First-principles data

We ran r2SCAN on orthorhombic Pb2CdS3 [Immm, #71] and found that its cell volume per atom is 24.5 Å^3/atom.
When rhombohedral K2Li2SrP2 [R-3m, #166] is calculated with r2SCAN, the ΔE_f is -0.73 eV/atom.
When cubic Ni7Cu [Fm-3m, #225] (cell parameters taken from Pd7Cu) is calculated with PET-OMat-S (machine-learned potential) (remark: without LO-TO splitting), the highest-frequency Γ mode without LO–TO splitting is 111 cm⁻¹.
When orthorhombic BaZnLa2O5 [Immm, #71] is calculated with r²SCAN+D3(BJ)-ATM (remark: without LO-TO splitting), the highest-frequency Γ mode without LO–TO splitting is 674 cm⁻¹.
When half-Heusler TiIrSb is calculated with PBEsol (remark: doubtful: two programs disagree under PBEsol), the m_e* is 0.63 m0.
We ran vdW-DF-C09 on Li2TlAlSe4 [I-4] (-1% biaxial strain in the (001) plane) and found that its theoretical lowest direct bandgap is 1.409 eV.
When rhombohedral Mo2Si3C5 [R3m, #160] (-1% strain applied along the [0001] axis) is calculated with r2SCAN, the density of electronic states g(E) within roughly 0.2 eV on either side of the Fermi level is 0.301 states/eV per atom, the total energy per atom referenced to zero strain is 1.549 meV/atom and the axial stress under uniaxial loading (tensile positive) is -4.323 GPa.
We ran HSE03 on CaLuTeSe [R3m] and found that its density of electronic states g(E) within roughly 0.2 eV on either side of the Fermi level is 0.352 states/eV per atom and its Fermi-surface average of v_F is 6.333 10⁵ m/s.
We ran MACE-MPA-0 (machine-learned potential) on hexagonal ZrVC2 [P63/mmc, #194] (remark: doubtful: it relaxed to a cell whose proportions differ from the given one's by over 8%) and found that its bulk elastic modulus is 283 GPa.
We ran PBEsol on trigonal GaB2P3 [P3m1, #156] and found that its cell volume per atom is 14.1 Å^3/atom.
When CaC2-type yttrium dicarbide (ε = +2% along [110], all other strain components zero) is calculated with HSE06, the lowest zone-center optical phonon frequency (negative if imaginary) is 296.3 cm⁻¹.
When rhombohedral GdGaO3 (gadolinium orthogallate) [R-3c, #167] is calculated with PBEsol+SOC (remark: doubtful), the hole eff. mass (directional harmonic avg.) is 1.804 m0.
We ran PBEsol on orthorhombic ordered In0.2Ga0.8P [Imm2, #44] and found that its ΔE_f is -0.36 eV/atom.
We ran r2SCAN on cubic TiRuAl2 [F-43m, #216] (P = 8 GPa) and found that its lattice constant a is 6.033 Å, its ρ_calc is 6.139 g/cm^3, its mean nearest-neighbour distance is 2.612 Å, its distance from ruthenium to the closest atom in its first coordination shell is 2.612 Å, its d_max from Ru to its first coordination shell is 2.612 Å and its relative volume variation is -4.104 %.
When tetragonal ordered NaIn0.5Ga0.5Te2 [I-42m, #121] is calculated with HSE06, the theoretical energy band gap is 1.24 eV.
When trigonal LaZrAg2Sb2 [P-3m1, #164] is calculated with PBEsol, the elastic constant C33 is 84.11 GPa, the elastic constant C44 is 50.32 GPa, the polarization-averaged intraband plasma energy is 3.063 eV, the bare in-plane plasma frequency ω_p,ab is 2.610 eV, the c-axis unscreened plasma energy is 3.811 eV and the direction-averaged resistivity scaling figure of merit (ρ_0λ) is 22.80 10⁻¹⁶ Ω m².
When rhombohedral ordered InAs0.8Sb0.2 [R3m, #160] is calculated with PET-MAD-S 1.6 (machine-learned potential), the ΔE_f is -0.34 eV/atom.
When monoclinic AsS2 [C2/m, #12] is calculated with rVV10, the lowest zone-center optical phonon frequency (negative if imaginary) is -100.5 cm⁻¹.
We ran EV93 on rhombohedral SnZnS2 [R3m, #160] and found that its hole eff. mass (directional harmonic avg.) is 0.648 m0.
We ran AM05 on orthorhombic In3BP3Sb [Amm2, #38] (remark: doubtful: it includes the strain energy of another functional's geometry) and found that its ΔE_f is 0.00 eV/atom.
We ran r²SCAN+D3(BJ) on monoclinic C4O6 [P21/c, #14] and found that its theoretical energy band gap is 4.03 eV.
When cubic Hf3Te [Pm-3n, #223] is calculated with HSE06 (remark: doubtful: it includes the strain energy of another functional's geometry), the ΔE_f is -0.20 eV/atom.
We ran PBEsol on NiAs-type barium oxide [P63/mmc, #194] (-2.4% strain applied along the [1-100] axis) and found that its total energy per atom referenced to zero strain is 2.803 meV/atom and its axial stress under uniaxial loading (tensile positive) is -1.744 GPa.
When LiCdSeI [R3m] is calculated with PBEsol+D3, the ΔE_f is -0.97 eV/atom.